DFT results

transition-state theory on optB88-vdW//r2SCAN+rVV10 run on amorphous SiO2 with 4.1 OH per nm², reaction C5H15N2OSi* + H* → C5H16N2OSi at a full inhibitor layer of tris(dimethylamino)(methyl)silane (bound by SiMe(NMe2)3 + H* → SiC5H15N2* + C2H7N; 1.4 per nm²), 1.45 nm² cell (remark: r2SCAN+rVV10 missed its lab check on layers' densities and losses; no saddle was found; one patch of a glass that a learned potential made; the slab has a lower form; with estimated vibrations) finished: log10 of the net turnover frequency in s⁻¹ at 150 °C, neglecting competing reactions = -40.8, log10 of the net turnover frequency in s⁻¹ at 250 °C, neglecting competing reactions = -29.2, log10 of the net turnover frequency in s⁻¹ at 350 °C, neglecting competing reactions = -21.3, log10 of the net turnover frequency in s⁻¹ at 450 °C, neglecting competing reactions = -15.7